Computed values

r²SCAN+rVV10 run on H-passivated Ge(100)-2×1 with each dimer atom bonded to one H, reaction Ge-H* + AsH3 → Ge-AsH2* + H2, 1.28 nm² cell finished: H-H distance at the transition state (a bond that the reaction forms) = 0.89 Å, As-Ge distance at the transition state (a bond that the reaction forms) = 3.04 Å, Ge-H distance at the transition state (a bond that the reaction breaks) = 1.94 Å, As-H distance at the transition state (a bond that the reaction breaks) = 1.90 Å, lower bound on the transition state's imaginary frequency = 691 cm-1, zero-point correction to the transition-state energy (relative to the separated reactants) = -0.03 eV